## ZnGaBi (F-43m, #216), (110) facet, thickness t = 4.6 Å
rev-vdW-DF2 results
remark: doubtful: it includes the strain energy of another functional's geometry
surface energy σ: 0.49 J/m2

## Cs2BrClF12 (R-3, #148)
SevenNet-0 (machine-learned potential) results
Debye temperature from elastic constants: 164.5 K

## NaLiTe (P4/nmm, #129), (100) facet, thickness t = 13.4 Å
r2SCAN+rVV10 results
surface energy σ: 0.51 J/m2

## Ti11PbAu4 (I41/amd), far pair
DFT (PBEsol) results
density of electronic states g(E) within roughly 0.4 eV on either side of the Fermi level: 1.094 states/eV per atom